Simulation summary

| Crystal | Space group | Case | Functional | Remark | Result |
|---|---|---|---|---|---|
| CaAl2Si2-type BaMg$_2$As$_2$ | - | - | TASK | - | calculated minimum direct energy gap 2.879 eV |
| CaCu$_6$Sb$_4$ | P3, No. 143 | neutral antimony interstitial (Sb$_{i}$), vs. pure elements, 33 atoms/cell | r2SCAN+SOC | doubtful: it includes the strain energy of another functional's geometry | E$_f$ 2.37 eV |
| In$_4$Ga$_3$AlSb$_8$ | Pm, No. 6 | silicon incorporated on the gallium sublattice (Si$_{Ga}$) (site 1 of 3), 1/6 substitution | BEEF-vdW | - | calculated HOMO-LUMO energy gap ΔE$_{HL}$ 0.000 eV |
| Hf3Ti2Sb3 | P63/mcm | neutral Hf-on-Ti antisite, 32-atom cell, from the pure elements | r2SCAN+SOC | doubtful: it includes the strain energy of another functional's geometry | E$_f$ 0.31 eV |
| HfZr$_2$S$_3$Se$_3$ | Cm, No. 8 | - | r2SCAN+D3(BJ) | - | average layer spacing d$_{avg}$ 6.019 Å |
| Ni2HfGe2 | I4/mmm | Cu substituting for Ni, 25% Cu | PBEsol+DMFT | - | long-time d-shell moment in the paramagnet (maximum over sites) 0.051 μ_B; maximum instantaneous local moment of a d shell 0.958 μ_B |
| Ag$_5$In$_2$Sn$_2$(010) surface | P-1, No. 2 | 10.2 Å slab | PBEsol | - | nearest-neighbor distance averaged over all atoms 2.848 Å; film thickness (nucleus to nucleus) 8.153 Å; shortest interatomic distance 2.784 Å |
| Zr$_2$TiMo$_3$N$_6$ | P312, No. 149 | neutral titanium antisite on the molybdenum site (Ti$_{Mo}$) (site 1 of 3), supercell of 36 atoms | optB88-vdW | - | D(E) averaged from about 0.4 eV below to about 0.4 eV above E$_F$ 0.352 states/eV per atom |
| Y$_3$Sc$_7$ | - | (100)-cut slab, thickness ≈ 8 Å, indexed as {110} in the underlying cubic cell | HSE06 | - | workfunction 3.16 eV |
| ScSeS(010) surface | P-1, No. 2 | 9.6 Å slab | r²SCAN | - | surface formation energy 0.29 J m⁻² |
| Ti2MnIr2NiAl2 | P-4m2 | neutral Ir vacancy (site 1 of 2), 32-atom cell | HSE06 | - | D(E) averaged from about 0.4 eV below to about 0.4 eV above E$_F$ 0.278 states/eV per atom |
| Zr$_4$SiGeAs$_2$Te$_4$ | I-42m, No. 121 | - | LDA | doubtful: it includes the strain energy of another functional's geometry | mixing energy relative to Zr$_2$GeAsTe$_2$ and Zr$_2$SiAsTe$_2$ in the P-4m2 structure 3.133 meV/atom |